According to r²SCAN, Fe1 Rh4 Ru1 [Pmmm, No. 47] has a ħω_p of 3.46 eV, an RMS Fermi velocity of 2.49 ×10⁵ m/s, a product of electrical resistivity ρ and carrier mean free path λ of 11.4 ×10⁻¹⁶ Ω m², a minimum plasma frequency of 3.16 eV, a largest principal plasma frequency of 3.87 eV and a ρ_0λ along the best axis of 10.1 ×10⁻¹⁶ Ω m².